Computed values

With DD-PBE0 on HSE06 geometries, we obtain for a defect pair of a H interstitial defect and a P dopant on a Si site (Hᵢ–P_Si) in zinc-blende Si₀.₅Ge₀.₅ (ordered alloy phase, charge state q = +1, electron spin 1/2, C_3v-like geometry) (remark: this charge is never the stable one) a summed spin population Σρ(Ge) of 0.46 electrons, a summed spin population Σρ(H) of 0.13 electrons, a summed spin population Σρ(P) of 0.18 electrons and a summed spin population Σρ(Si) of 0.23 electrons.
Calculations on a N dopant on an O site (N_O) in alpha-quartz GeO₂ (q = 0, S = 1/2, approximately C1 symmetry) with PBEsol on HSE06 geometries yield a summed spin population Σρ(Ge) of 0.00 electrons, a summed spin population Σρ(N) of 0.87 electrons and a summed spin population Σρ(O) of 0.13 electrons.
Calculations on Ge on Si's site next to interstitial H in beta-Si3N4 (P63/m) (charge 0, spin 1/2, about Cs symmetry) with HSE06 hybrid DFT (remark: this charge is never the stable one) yield a summed spin population Σρ(Ge) of 0.52 electrons, a summed spin population Σρ(H) of 0.00 electrons, a summed spin population Σρ(N) of 0.46 electrons and a summed spin population Σρ(Si) of 0.02 electrons.